| crystal | space group | case | theory | result |
|---|---|---|---|---|
| Zr2VS4Se2 | #156 | external pressure of 4 GPa | optPBE-vdW | D(E) averaged from about 0.2 eV below to about 0.2 eV above EF 0.389 states/eV per atom; near-EF spin polarization -26.70 %; maximum atom-resolved spin moment 0.873 Bohr magnetons |
| Ni2SSe | P-4m2 | - | PBEsol+SOC | D(E) averaged from about 0.2 eV below to about 0.2 eV above EF 0.634 states/eV per atom |